{"formula": "Ti-Pd-In compound Ti₂Pd₉In", "sg": "P4/mmm, tetragonal", "xc": "r2SCAN", "interband imaginary permittivity ε″ at 3 eV": 22, "interband imaginary permittivity ε″ at 5 eV": 6.1}
{"formula": "Sr2Au2Bi3", "sg": "C2/m", "xc": "r2SCAN+rVV10", "interband imaginary permittivity ε″ at 3 eV": 13, "interband imaginary permittivity ε″ at 5 eV": 6.5}
{"formula": "Zr₄CSe₅", "sg": "C2/m, monoclinic", "xc": "r2SCAN", "interband imaginary permittivity ε″ at 0.5 eV": 7.3, "interband imaginary permittivity ε″ at 0.75 eV": 1.4, "interband imaginary permittivity ε″ at 1 eV": 2.8, "interband imaginary permittivity ε″ at 1.25 eV": 9.7, "interband imaginary permittivity ε″ at 1.5 eV": 8.8, "interband imaginary permittivity ε″ at 2 eV": 10}
{"formula": "Ta-V-Cr compound Ta₃VCr₈", "sg": "P3m1, trigonal", "xc": "r2SCAN", "interband imaginary permittivity ε″ at 3 eV": 26, "interband imaginary permittivity ε″ at 5 eV": 12}
{"formula": "HfNbAl6", "sg": "P4/mmm", "xc": "r2SCAN", "interband imaginary permittivity ε″ at 3 eV": 26, "interband imaginary permittivity ε″ at 5 eV": 15}
{"formula": "hafnium zirconium arsenide (HfZr₂As₂)", "sg": "P4/mbm, tetragonal", "xc": "r2SCAN", "interband imaginary permittivity ε″ at 3 eV": 14, "interband imaginary permittivity ε″ at 5 eV": 9.9}
{"formula": "Y-Au-Ga compound Y₂AuGa", "sg": "P4/mmm, tetragonal", "xc": "r2SCAN", "interband imaginary permittivity ε″ at 3 eV": 11, "interband imaginary permittivity ε″ at 5 eV": 5.6}
{"formula": "Sr3Cu4Sb4", "sg": "Immm", "xc": "r2SCAN", "interband imaginary permittivity ε″ at 3 eV": 18, "interband imaginary permittivity ε″ at 5 eV": 7.6}
{"formula": "zirconium ruthenium phosphide (Zr₂Ru₁₂P₇)", "sg": "P6̄, hexagonal", "xc": "r2SCAN", "interband imaginary permittivity ε″ at 3 eV": 20, "interband imaginary permittivity ε″ at 5 eV": 13}
{"formula": "Hf-V-Zn compound HfVZn₄", "sg": "F4̄3m, cubic", "xc": "r2SCAN", "interband imaginary permittivity ε″ at 3 eV": 18, "interband imaginary permittivity ε″ at 5 eV": 7.3}
{"formula": "Ca-Mg-Ag-Zn compound Ca₂MgAg₃Zn₄", "sg": "P4̄m2, tetragonal", "xc": "r2SCAN", "interband imaginary permittivity ε″ at 3 eV": 3.7, "interband imaginary permittivity ε″ at 5 eV": 3.4}
{"formula": "La8PdCu2", "sg": "C2/m", "xc": "r2SCAN", "interband imaginary permittivity ε″ at 3 eV": 9.0, "interband imaginary permittivity ε″ at 5 eV": 5.1}
{"formula": "Pd-Au-Zn compound PdAu₄Zn", "sg": "C2/m, monoclinic", "xc": "r2SCAN", "interband imaginary permittivity ε″ at 3 eV": 8.8, "interband imaginary permittivity ε″ at 5 eV": 5.6}
{"formula": "LiNb8O10", "sg": "I41/amd", "xc": "r2SCAN", "interband imaginary permittivity ε″ at 0.5 eV": 23, "interband imaginary permittivity ε″ at 0.75 eV": 25, "interband imaginary permittivity ε″ at 1 eV": 10, "interband imaginary permittivity ε″ at 1.25 eV": 6.4, "interband imaginary permittivity ε″ at 1.5 eV": 5.2, "interband imaginary permittivity ε″ at 2 eV": 5.0}
{"formula": "Y-Al compound YAl₆", "sg": "P4/nbm, tetragonal", "xc": "r2SCAN", "interband imaginary permittivity ε″ at 3 eV": 22, "interband imaginary permittivity ε″ at 5 eV": 4.1}
{"formula": "platinum boride (Pt₅B₂)", "sg": "C2/c, monoclinic", "xc": "r2SCAN", "interband imaginary permittivity ε″ at 3 eV": 11, "interband imaginary permittivity ε″ at 5 eV": 10}